First-principles data

* Al6C3N2 (R-3m), O substituting for N, 1 in 6: GGA-PBE (remark: doubtful: the moment doesn't fit the electron count, so bands are partly filled on this k-mesh) total spin moment ms of the cell 0.555 μ_B, highest spin moment of any atom 0.013 μ_B
* Ba2LaTaO6 (C2/m), neutral Ta interstitial, 30-atom cell: GGA-PBE (remark: doubtful) total spin moment ms of the cell 3 μ_B, highest spin moment of any atom 0.792 μ_B
* trigonal Al2AsSb (P3m1), (11-20)-oriented surface, thickness t = 12.5 Å: HSE calculated band gap 1.63 eV
* tetragonal MgCdGe2P4 (I-4): MACE-MPA-0+D3(BJ) (machine-learned potential) E_f -0.18 eV atom⁻¹